Simulation summary

formula	symmetry	method	result
trigonal CsNO2	P3_121	r2SCAN	arithmetic mean of the Voigt and Reuss shear moduli 7.41 GPa; Young's modulus (Voigt–Reuss–Hill average) 19.68 GPa; second-order elastic constant C11 30.75 GPa; second-order elastic constant C12 12.70 GPa; second-order elastic constant C13 13.45 GPa
RbNa2MnO4	I-4	PET-OMat-S (machine-learned potential)	arithmetic mean of the Voigt and Reuss shear moduli 10.58 GPa; Young's modulus (Voigt–Reuss–Hill average) 29.13 GPa; second-order elastic constant C11 53.39 GPa; second-order elastic constant C12 25.06 GPa; second-order elastic constant C13 34.79 GPa; second-order elastic constant C33 65.67 GPa
RhCu2Al4	Cmmm	PET-OMat-S (machine-learned potential)	arithmetic mean of the Voigt and Reuss shear moduli 76.72 GPa; Young's modulus (Voigt–Reuss–Hill average) 191.0 GPa; νH 0.245; isotropic aggregate VP 6.418 km/s; transverse acoustic velocity vT in polycrystalline form 3.732 km/s; Debye temperature from elastic constants 504.9 K
orthorhombic Hf3Ru4Ge4	Immm	PET-OMat-S (machine-learned potential)	arithmetic mean of the Voigt and Reuss shear moduli 58.72 GPa; Young's modulus (Voigt–Reuss–Hill average) 158.8 GPa; νH 0.352; isotropic aggregate VP 4.787 km/s; transverse acoustic velocity vT in polycrystalline form 2.288 km/s; Debye temperature from elastic constants 300.6 K